r2SCAN+D3(BJ) run on Cs2HfO3 [Cmcm, orthorhombic] (remark: without LO-TO splitting) finished: maximum zone-center phonon frequency (no LO-TO splitting) = 709 1/cm
DFT-PBEsol run on rock-salt TiC [Fm-3m, cubic] (remark: without LO-TO splitting) finished: maximum zone-center phonon frequency (no LO-TO splitting) = 539 1/cm
SevenNet-0 (machine-learned potential) run on Co2Sn3 [P-3m1] (remark: without LO-TO splitting) finished: maximum zone-center phonon frequency (no LO-TO splitting) = 173 1/cm
SevenNet-0 (machine-learned potential) run on BaCaHf2O6 [P4/mmm, tetragonal] (remark: without LO-TO splitting) finished: maximum zone-center phonon frequency (no LO-TO splitting) = 804 1/cm
SevenNet-0 (machine-learned potential) run on AgMnSi [P4/nmm, tetragonal] (remark: without LO-TO splitting) finished: maximum zone-center phonon frequency (no LO-TO splitting) = 371 1/cm
MACE-MPA-0 (machine-learned potential) run on Ba2YBiO2Te3 [Cm, monoclinic] (remark: without LO-TO splitting) finished: maximum zone-center phonon frequency (no LO-TO splitting) = 520 1/cm
DFT-r2SCAN run on Rb2Li2ZrTe4 [C222, orthorhombic] (remark: without LO-TO splitting) finished: maximum zone-center phonon frequency (no LO-TO splitting) = 363 1/cm
SevenNet-0 (machine-learned potential) run on CsScCdF6 [P312, trigonal] (remark: without LO-TO splitting) finished: maximum zone-center phonon frequency (no LO-TO splitting) = 449 1/cm
EAM (force field) run on CuCo [Pmma, orthorhombic] (remark: without LO-TO splitting) finished: maximum zone-center phonon frequency (no LO-TO splitting) = 297 1/cm
PET-OMat-S (machine-learned potential) run on Ca2Mg3Cu2 [C2/m, monoclinic] (remark: without LO-TO splitting) finished: maximum zone-center phonon frequency (no LO-TO splitting) = 253 1/cm
rev-vdW-DF2 run on Ge2TeSe6 [P-31m] (remark: without LO-TO splitting) finished: maximum zone-center phonon frequency (no LO-TO splitting) = 259 1/cm
SevenNet-0 (machine-learned potential) run on MgTaAu6 [P4/mmm] (remark: without LO-TO splitting) finished: maximum zone-center phonon frequency (no LO-TO splitting) = 202 1/cm
SevenNet-0 (machine-learned potential) run on LiP3O8 [C2/m, monoclinic] (remark: without LO-TO splitting) finished: maximum zone-center phonon frequency (no LO-TO splitting) = 1255 1/cm
EAM (force field) run on Co2NiAl3 [P3m1, trigonal] (remark: without LO-TO splitting) finished: maximum zone-center phonon frequency (no LO-TO splitting) = 308 1/cm
GFN1-xTB (tight binding) run on W2TiS2Se4 [P3m1, trigonal] (remark: doubtful: it relaxed to a cell whose proportions differ from the given one's by over 8%; without LO-TO splitting) finished: maximum zone-center phonon frequency (no LO-TO splitting) = 345 1/cm
DFT-PBEsol run on Cr2TaZrC4 [P2/m, monoclinic] (remark: not the ground state; without LO-TO splitting) finished: maximum zone-center phonon frequency (no LO-TO splitting) = 694 1/cm